Calculated properties

PBEsol predicts that MgNiCr4O8 in F-43m (+1.2% biaxial strain in the (111) plane) has a ⟨σ_∥⟩ (tension positive) of 4.161 GPa.

WC gives KCdSb in P4/nmm (+3% biaxial strain in the (001) plane, other dimensions held) (remark: doubtful) a strain energy E_s of 11.26 meV/atom.